S₆Ti₃V (R3̄) by mBEEF → DOS near EF (about ±0.2 eV) 0.448 states/eV per atom, spin polarization P close to the Fermi level -6.39 %, largest atomic spin magnetic moment 2.092 μ_B
Ge₄HfNb₄Ti₂Zr (Amm2), uniaxial strain ε = +2% along [100] by r2SCAN meta-GGA → DOS near EF (about ±0.4 eV) 0.544 states/eV per atom, energy difference ΔE with respect to the unstrained lattice 5.949 meV atom⁻¹, applied uniaxial stress (σ > 0 for tension) 5.290 GPa